{"formula": "KRbSnCl₆", "sg": "P3m1, #156", "xc": "SOGGA", "largest normal-mode wavenumber at the simulation cell's Brillouin-zone center [cm^-1]": 301.8}
{"formula": "WSSe", "sg": "Cm, #8", "xc": "rVV10", "largest normal-mode wavenumber at the simulation cell's Brillouin-zone center [cm^-1]": 392.2}
{"formula": "In₂ZnSiTe₄", "sg": "I4̄2m, #121", "xc": "BEEF-vdW", "largest normal-mode wavenumber at the simulation cell's Brillouin-zone center [cm^-1]": 328.0}
{"formula": "BaMnSO", "sg": "P2₁/m, #11", "case": "+2% biaxial strain parallel to (010)", "xc": "HSE", "largest normal-mode wavenumber at the simulation cell's Brillouin-zone center [cm^-1]": 647.2, "largest atomic spin magnetic moment [μ_B]": 4.062, "strain energy per atom [meV atom⁻¹]": 6.876, "half-trace of the in-plane stress tensor (compression negative) [GPa]": 2.562}
{"formula": "CuCl₃", "sg": "C2/m, #12", "case": "-1.2% axial strain in the [001] direction", "xc": "rVV10", "largest normal-mode wavenumber at the simulation cell's Brillouin-zone center [cm^-1]": 270.5, "largest atomic spin magnetic moment [μ_B]": 0.681, "strain energy per atom [meV atom⁻¹]": 0.224, "σ (uniaxial, tension positive) [GPa]": -0.280}
{"formula": "ScSeCl", "sg": "P63mc", "xc": "MACE-MPA-0+D3(BJ) (machine-learned potential)", "largest normal-mode wavenumber at the simulation cell's Brillouin-zone center [cm^-1]": 321.4}
{"formula": "In2IClBr4", "sg": "P1", "xc": "HSE06+D3", "largest normal-mode wavenumber at the simulation cell's Brillouin-zone center [cm^-1]": 243.0, "mixing enthalpy with respect to Cm InClBr₂ and Cm InIBr₂ [meV atom⁻¹]": 0.071}
{"formula": "Mg₃CdS₄", "sg": "P4̄3m, #215", "xc": "r²SCAN", "largest normal-mode wavenumber at the simulation cell's Brillouin-zone center [cm^-1]": 339.9}
{"formula": "KNa₂Au₃SbP", "sg": "R3m, #160", "xc": "HSE", "largest normal-mode wavenumber at the simulation cell's Brillouin-zone center [cm^-1]": 332.6, "mixing enthalpy with respect to R3̄m KNa₂Au₃P₂ and R3̄m KNa₂Au₃Sb₂ [meV atom⁻¹]": 8.340}
{"formula": "Zr4Ni4AlGaSb2", "sg": "I-4", "xc": "r²SCAN", "largest normal-mode wavenumber at the simulation cell's Brillouin-zone center [cm^-1]": 325.2, "mixing enthalpy with respect to I4̄2d Zr₂Ni₂GaSb and I4̄2d Zr₂Ni₂AlSb [meV atom⁻¹]": 0.198}
{"formula": "Nb₃CO₂", "sg": "Amm2, #38", "xc": "MACE-MPA-0 (machine-learned potential)", "remark": "doubtful: it relaxed to a cell whose proportions differ from the given one's by over 8%", "largest normal-mode wavenumber at the simulation cell's Brillouin-zone center [cm^-1]": 465.2}
{"formula": "KRbI₂O₆", "sg": "Pm, #6", "xc": "MACE-MPA-0 (machine-learned potential)", "largest normal-mode wavenumber at the simulation cell's Brillouin-zone center [cm^-1]": 765.1}
{"formula": "YScGeO₅", "sg": "C2/c, #15", "xc": "MACE-MPA-0 (machine-learned potential)", "largest normal-mode wavenumber at the simulation cell's Brillouin-zone center [cm^-1]": 753.2}
{"formula": "Lu3CuAg2O6", "sg": "C2/m", "xc": "HSE", "largest normal-mode wavenumber at the simulation cell's Brillouin-zone center [cm^-1]": 638.5, "mixing enthalpy with respect to R3̄m LuCuO₂ and R3̄m LuAgO₂ [meV atom⁻¹]": 13.59}
{"formula": "Sr₄Br₇Cl", "sg": "Pm, #6", "xc": "HSE", "largest normal-mode wavenumber at the simulation cell's Brillouin-zone center [cm^-1]": 174.5, "mixing enthalpy with respect to Pnma SrBr₂ and Pnma SrCl₂ [meV atom⁻¹]": 2.318}
{"formula": "RbLi₅O₆", "sg": "Imm2, #44", "xc": "MACE-MPA-0 (machine-learned potential)", "largest normal-mode wavenumber at the simulation cell's Brillouin-zone center [cm^-1]": 877.2}
{"formula": "Na₂YBiTe₂Se₂", "sg": "P2/m, #10", "xc": "HSE", "largest normal-mode wavenumber at the simulation cell's Brillouin-zone center [cm^-1]": 186.8, "mixing enthalpy with respect to P2/m Na₂YBiSe₄ and P2/m Na₂YBiTe₄ [meV atom⁻¹]": 15.67}
{"formula": "AlB2-type LuB₂", "xc": "HISS", "remark": "doubtful", "largest normal-mode wavenumber at the simulation cell's Brillouin-zone center [cm^-1]": 778.7}
{"formula": "Ba2Sr2AsSe2I", "sg": "P2/m", "xc": "HSE", "largest normal-mode wavenumber at the simulation cell's Brillouin-zone center [cm^-1]": 147.2, "mixing enthalpy with respect to P2/m Ba₄AsSe₂I and P2/m Sr₄AsSe₂I [meV atom⁻¹]": 19.77}
{"formula": "AlB2-type MnB2", "sg": "P6/mmm", "case": "+1.5% uniaxial strain along [1-100], other dimensions held", "xc": "MACE-MPA-0 (machine-learned potential)", "largest normal-mode wavenumber at the simulation cell's Brillouin-zone center [cm^-1]": 849.5, "strain energy per atom [meV atom⁻¹]": 2.738, "σ (uniaxial, tension positive) [GPa]": 8.045}
{"formula": "Ag4Au4Se3S", "sg": "Cm", "xc": "HSE", "largest normal-mode wavenumber at the simulation cell's Brillouin-zone center [cm^-1]": 312.3}
{"formula": "Na₂LiH₃I₂ClBr₃", "sg": "P1, #1", "xc": "GGA-PBEsol", "largest normal-mode wavenumber at the simulation cell's Brillouin-zone center [cm^-1]": 2109}
{"formula": "Zn₂SnS₄", "sg": "I4̄2m, #121", "xc": "HSE", "largest normal-mode wavenumber at the simulation cell's Brillouin-zone center [cm^-1]": 357.4}
{"formula": "LuClI₂", "sg": "P2₁/m, #11", "xc": "r2SCAN+D3(BJ)", "largest normal-mode wavenumber at the simulation cell's Brillouin-zone center [cm^-1]": 235.1}